Simulation summary

When Al on Ge's site next to P on Ge's site in α-quartz GeO2 in P3121 (charge 0, C1 symmetry, local vibrational mode: the 5th highest of 12, in a phonon gap) is calculated with r2SCAN, the kinetic energy distribution (KED) fraction for the P atom in the defect is 0.26, the fraction of the mode's kinetic energy on an O atom 1.55 Å from the defect's P (larger fraction of 2 such atoms) is 0.18, the normalized kinetic energy distribution (KED) weight in the mode for a neighboring O atom 1.50 Å away from the defect's P is 0.17, the normalized kinetic energy distribution (KED) weight in the mode for a neighboring O atom 1.56 Å away from the defect's P is 0.13, the kinetic energy distribution (KED) fraction for the Al atom in the defect is 0.08 and the fraction of the mode's kinetic energy on an O atom 1.55 Å from the defect's P (smaller fraction of 2 such atoms) is 0.08.